Computed values

HfSi (space group Cmmm, orthorhombic)
functional: WC
lowest optical phonon at the zone centre (negative if imaginary): 82.38 cm⁻¹

VPt3Se8 (space group P2/m, monoclinic)
functional: DFT (PBE)
remark: doubtful: it includes the strain energy of another functional's geometry
formation energy: -0.39 eV/atom

PtCoNi2Si4 (space group Pm, monoclinic), -0.8% strain applied along the [010] axis
functional: DFT (PBEsol)
longest distance from Si to its first shell of neighbours: 2.585 Å
mean transverse strain: 0.339 %

ordered Ca2AsCl0.2Br0.8 (space group R-3m, rhombohedral)
functional: DFT (PBE)
volume: 28.9 Å³/atom